Computed values

ωB97M-V without VV10//ωB97X-D3(BJ) run on gaseous AuCl(NH3), name: amminechlorogold (remark: not checked against measurements) finished: mean static electronic polarizability = 8.75 Å³
ωB97M-V//r2SCAN+rVV10 run on amorphous Al2O3 with 7.2 OH per nm², inhibitor layer of acetylacetone (enol) (bound by Hacac + OH* → C5H7O2* + H2O), 1.11 nm² cell (remark: r2SCAN+rVV10 missed its lab check on layers' densities and losses; one patch of a glass that a learned potential made; the slab has a lower form) finished: reaction energy per added molecule (from 0 to 0.9 per nm²) = -0.78 eV, reaction energy per added molecule (from 0.9 to 1.8 per nm²) = -0.62 eV, reaction energy per added molecule (from 1.8 to 2.7 per nm²) = -0.30 eV, reaction energy per added molecule (from 2.7 to 3.6 per nm²) = -0.10 eV, reaction energy per added molecule (from 3.6 to 4.5 per nm²) = 0.76 eV
rev-vdW-DF2//r2SCAN+rVV10 run on delta-ZnCl2 (100), reaction Zn(acac)* + Cl* → Zn vacancy + ZnCl(acac)(g) at a top Zn atom (originally bonded to 4 Cl), 1.82 nm² surface cell (remark: not checked against measurements) finished: desorption energy of the etch product = 1.98 eV
PBEsol run on w-Al0.75Sc0.25N:La with La at 16.7% of cation sites, (0001) film, +3% biaxial strain, one Al28Sc12La8N48 SQS (remark: not checked against measurements) finished: lattice constant a = 3.468 Å, lattice constant c = 4.977 Å
scalar-relativistic r2SCAN run on an isolated pair of neutral Cr and Ag atoms, lowest electronic state found, classical scattering by the repulsive part of the potential, by centre-of-mass energy (remark: not checked against measurements) finished: momentum-transfer cross section (at 100 eV) = 4.09 Å², momentum-transfer cross section (at 300 eV) = 2.51 Å², momentum-transfer cross section (at 1000 eV) = 1.39 Å², momentum-transfer cross section (at 3000 eV) = 0.733 Å²
LAK + Boltzmann transport with a constant mean free path run on CrGa4 (Im-3m, #229), r2SCAN-relaxed structure (remark: the same calculation in r2SCAN missed its lab check; the mean Hall coefficient's sign depends on the scattering that is assumed; may not be converged) finished: apparent carrier density from the size of the mean Hall coefficient at 295 K = 0.109 ×10²² cm⁻³, Hall mobility at 295 K per nm of mean free path = 4.91 cm²/(V s)
LAK on r2SCAN geometries run on amorphous InZnO_x (In/Zn = 1/3), Zn atom (bonded to 4 O; 3.39 Å from the defect) at an O vacancy (charge +2; the missing O was bonded to 2 In and 1 Zn; nearest metals In at 2.3 Å, Zn at 2.3 Å, In at 2.7 Å, Zn at 2.8 Å and Zn at 2.9 Å) (remark: such values missed their lab check; a learned potential made the glass) finished: quadrupole coupling C_Q of ⁶⁷Zn = 46.8 MHz
rev-vdW-DF2 on r2SCAN+rVV10 geometries run on one Ar atom on freestanding O-doped porous graphene (one C₆ ring removed, O substituting for the 6 rim atoms) (remark: r2SCAN+rVV10 missed its lab check on the few such cases measured; partly strain, at r2SCAN+rVV10's lattice constant) finished: energy relative to the free gas (at the transition state for passing through) = 0.41 eV, barrier to pass through the sheet from its physisorption well = 0.52 eV
RPBE//r2SCAN+rVV10 run on (100) surface of β-ZrF4, reaction Zr* + 4 F* + 3 CF3COOH(g) → Zr vacancy + ZrF(CF3COO)3(g) + 3 HF(g) at a top Zr atom (originally bonded to 6 F), 1.54 nm² surface cell (remark: r2SCAN+rVV10 missed its lab check on which materials etch) finished: overall reaction energy per atom removed = 1.98 eV
LAK on r2SCAN geometries run on amorphous In-Ga oxide (In:Ga = 1:5), O atom (bonded to 3 Ga; 3.28 Å from the defect) at interstitial H (charge -1; as a hydroxyl; nearest metals Ga at 2.6 Å, Ga at 2.6 Å, Ga at 2.7 Å, Ga at 2.8 Å and Ga at 2.8 Å) (remark: such values missed their lab check; a learned potential made the glass; metals trap two of the electrons, and in HSE06 such forms are almost never as stable as charge +1; includes a lasting rearrangement of the glass) finished: quadrupole coupling C_Q of ¹⁷O = 4.08 MHz
harmonic transition-state theory on RPBE//rev-vdW-DF2 run on Mo(C2H5)* → Mo* + C2H5* on the Mo(110) surface finished: log10 of the forward rate constant in s⁻¹ (200 °C) = 10.2, log10 of the forward rate constant in s⁻¹ (300 °C) = 10.6, log10 of the forward rate constant in s⁻¹ (400 °C) = 10.9, log10 of the backward rate constant in s⁻¹ (300 °C, per site at unit coverages) = 9.1
RPBE//rev-vdW-DF2 run on Ta(NH3)I* → TaI* + NH3* on the N-terminated ε-TaN(10-11) surface finished: activation barrier from the adsorbed reactant = 0.58 eV
LAK on r2SCAN geometries run on amorphous In-Ga-Zn oxide (In:Ga:Zn = 10:1:1), In atom (bonded to 6 O at 2.13 to 2.30 Å), defect-free, quenched sample 3 (remark: such values missed their lab check, which had only other elements; a learned potential made the glass) finished: quadrupole coupling C_Q of ¹¹⁵In = 161 MHz
r2SCAN run on S_Si at the Σ3 (111)[1-10] STGB in fluorite-structured NiSi2, Γ = 1/0.88 atoms/nm² (remark: not checked against measurements) finished: segregation energy from a substitutional site in bulk NiSi2 (negative if bound) (most stable site) = -1.68 eV
ωB97M-V//ωB97X-D3(BJ) run on the gas-phase dissociative electron attachment e⁻ + TiCl3(OSiH3) → TiCl3⁻ + SiH3O (remark: not checked against measurements; unsure, as CCSD(T) disagrees) finished: thermochemical threshold energy at 0 K = 2.32 eV
optB88-vdW//rev-vdW-DF2 run on Al(CH2CHCH2)I adsorbed on Al/Ir-terminated IrAl(110) (remark: the same calculation in rev-vdW-DF2 missed its lab check) finished: formation energy (against Al(s), CH4(g), HI(g) and H2(g)) = -0.62 eV
ωB97M-V run on gas-phase reaction SiI(CH3)3 → Si(CH2)(CH3)2 + HI (remark: this method missed its lab check on main-group barriers; the saddle lies below the separated products) finished: activation enthalpy at 298 K (one step) = 293.1 kJ/mol, activation entropy at 298 K and 1 bar (one step) = 19 J/(mol K)
r2SCAN with HSE06 band edges run on cubic Sc2O3, As substituting for O (As(O)) (remark: this method missed its lab check on levels) finished: zero phonon line (hole capture at charge -1) = 3.48 eV, relaxation energy (hole capture at charge -1) = 0.98 eV, mean phonon energy (hole capture at charge -1) = 64 meV, lower bound on the Huang Rhys factor (hole capture at charge -1) = 15.3, classical barrier to nonradiative capture (hole capture at charge -1) = 1.60 eV, emission width at 300 K (hole capture at charge -1) = 0.64 eV
r2SCAN ΔSCF on r2SCAN+rVV10 geometries run on bare Si(100), with buckled dimers (p(2×2)), N atom (bonded to 2 C and Hf) of intact adsorbed HfCp(NMe2)3, coverage 0.85 per nm² (remark: its lab check passed, but had no case like this; partly dissociated, with a bond stretched by over 18%) finished: core-level N 1s binding energy (from the vacuum level of the adsorbate-free surface, calibrated to one measured line) = 403.32 eV
r2SCAN-D4//ωB97X-D3(BJ) run on reactant complex of the gas-phase reaction HfCp2Cl2 + SiF(OH)(OSiH3)2 → Hf(OSiF(OSiH3)2)Cp2Cl + HCl, singlet; second reactant: a molecular model of a silanol beside a fluoride; surface modeled: silica (remark: not checked against measurements) finished: enthalpy at 298 K relative to the separated reactants = -40.6 kJ/mol
r2SCAN run on 4H-SiC, N–F complex (N(C)–F(C)), 4H, q = 0, sites: C (4 Si at 1.89 Å) and C (4 Si at 1.88–1.90 Å) finished: Bader charge of C (one atom 2.9 Å from the defect's centre) = -2.75 e, Bader charge of Si (one atom 2.9 Å from the defect's centre) = 2.81 e, Bader charge of Si (one atom 3.1 Å from the defect's centre, the lower in value of 2 sorts there) = 2.72 e, Bader charge of Si (one atom 3.1 Å from the defect's centre, the higher in value of 2 sorts there) = 2.83 e, Bader charge of C (one atom 3.2 Å from the defect's centre) = -2.67 e, Bader charge of Si (one atom 3.3 Å from the defect's centre) = 2.11 e
r2SCAN run on S substituting for Al at the metastable form of the coincidence interface of Al3Sc(111) with N-terminated wurtzite AlN(000-1), one impurity atom per 1.16 nm², near-coincidence match of 4:13 surface cells, in-plane rotation 13.9°, misfit accommodated by straining AlN 3.2% and 3.2% (remark: not checked against measurements; an idealized interface, with no sites tried inside the AlN; the clean interface may be only metastable; the solute relaxes over 1 Å off that site) finished: segregation energy from a substitutional site in bulk Al3Sc (negative if bound) (most stable site) = -2.28 eV
rev-vdW-DF2//r2SCAN+rVV10 run on SiPh(OMe)3 adsorbed on amorphous SiO2 with 2.1 OSiMe3 and 2.1 OH per nm², coverage 0.69 per nm², intact (remark: not checked against measurements; distant slab atoms move, so it may depend on the cell's size; one small patch, and a learned potential made the glass; the surface is metastable, as it has a lower form) finished: adsorption energy (negative if bound) = -0.78 eV
transition-state theory on ωB97M-V//PBE0-D3(BJ) run on gas-phase reaction Te(OiPr)2 + NH3 → Te(NH2)(OiPr) + iPrOH (remark: not checked against measurements; the barrier from the reactants' complex may be much higher) finished: log10 of the rate per molecule in s⁻¹ under 100 Pa of the co-reactant (200 °C) = -7.0, log10 of the rate per molecule in s⁻¹ under 100 Pa of the co-reactant (300 °C) = -5.4, log10 of the rate per molecule in s⁻¹ under 100 Pa of the co-reactant (400 °C) = -4.3